Simulation summary

formula, symmetry, theory, computed electronic band gap [eV]
Pt2Pd, "I4/mmm, No. 139", HSE06, 0.00
IrTaP3O12, "P1, No. 1", HSE06, 1.67
Al4PdSc, "Cmcm, No. 63", r²SCAN, 0.00
VCs3F6, "P21/c, No. 14", r2SCAN+U, 1.88
Cr2UTcO8, Cmmm, HSE06, 1.28
IrLiKBr6, "P-31c, No. 163", r2SCAN+rVV10, 0.00
Ga3KRb, "I4/mmm, No. 139", r²SCAN, 0.42
TlMnRhSe3, Cmcm, HSE06, 0.51
BeIn2Br4, P21/m, r2SCAN+rVV10, 2.78
Ti12Sr16O39, "P1, No. 1", HSE06, 0.00
UK2TeO7, "P21/c, No. 14", HSE06, 3.89
C12H12CdN10O2, "P21/c, No. 14", HSE06, 4.37